DFT results

crystal  symmetry  theory  colour CIELAB (L*)  colour CIELAB (a*)  colour CIELAB (b*)  colour CIELAB (C*)
TaPd8Al2  Immm  r²SCAN  80  0.00  -2  2
TaNb3Ir4  Pmma  r²SCAN  78  0.00  -2  2
Zr3GeO  Cmcm  r²SCAN  77  -4  6  7
ErMo2Al4  I4/mmm  r²SCAN  75  4  2  5
YMgRh4Al2  P4/mmm  r²SCAN  79  1  13  13
HoNi10Si2  P4/nmm  r²SCAN  82  0.00  1  1
Hf3CuZn12  P4/mmm  r²SCAN  80  5  6  8
NiZnGa4  P4/mcc  r²SCAN  88  1  2  2
HfNbGaC  P-3m1  r²SCAN  76  2  -2  3
BaPt2BiSb  P21/m  r²SCAN+rVV10  72  6  9  11
LaWGe3  P63/mmc  r²SCAN  76  -1  -3  3
Zr3TlIn2  P4/mmm  r²SCAN  74  3  -1  3
BaCaZn2Ge2  P-3m1  r²SCAN  76  -1  8  8
AgBr2  C2/m  r²SCAN+rVV10  70  -3  15  15
V3Fe  Pm-3n  r²SCAN  85  0.00  4  4
Sc4RhPt3  P4/mmm  r²SCAN  76  7  35  36
ZrZn4  Imma  r²SCAN  79  -2  9  9
Ta4MnFe3  P4/mmm  r²SCAN  79  0.00  0.00  0.00
Pd2Pt5Ga  Pbam  r²SCAN  86  0.00  4  4
Hf2IrN2  I4/mmm  r²SCAN  63  4  2  5
Ca3Pd3Zn2  Cmcm  r²SCAN  82  -1  11  11
HfPtZn2  Cmcm  r²SCAN  76  2  -3  3
Sc2ZnB6  Pbam  r²SCAN  71  0.00  1  1
Rh2InSi  Pmmn  r²SCAN  76  -1  6  6
SrMgPt2Sn  I-4m2  r²SCAN  77  7  12  14
PdAg6Au2  C2/m  r²SCAN  87  0.00  10  10
Sr3ZnIn  Cmcm  r²SCAN  80  8  1  8
Nb5WMo4  P4/mmm  r²SCAN  79  3  -2  3
ScRu2Al  Imm2  r²SCAN  78  -1  1  1
SrAu2As4  Fddd  r²SCAN+rVV10  73  -1  -2  3
Ni4Ga3  R-3  r²SCAN  74  3  9  9
Rh4Pt4Sb  I4/mmm  r²SCAN  86  0.00  1  1